Crystal & System & Functional & Remark & Result \\
\hline
adsorbed Si$_{2}$H$_{6}$ on Me-amd-precovered (1.9 nm⁻²) Ni/Si-terminated NiSi(111) & 1.54 nm² cell, Me-amd: N,N'-dimethylacetamidinate & RPBE//rev-vdW-DF2 & the same calculation in rev-vdW-DF2 missed its lab check on clean surfaces; an adsorbed state may be short-lived; the search may have missed a lower arrangement of the layer & adsorption energy (negative if bound) 0.74 eV \\
α-cristobalite SiO$_{2}$(101) surface with 4.9 single silanol groups per nm² & band of the bend of OH bonded to Hf and Si (one mode per cell) at the reacting site after the step O-HfI3* + H2S → O-HfI2(SH)* + HI (earlier: HfI4 binds at O-H and loses I as HI), 1.6 nm² cell & rev-vdW-DF2 & such values missed their lab check in r2SCAN+rVV10; the product may have lower forms & harmonic wavenumber 1067 cm-1 \\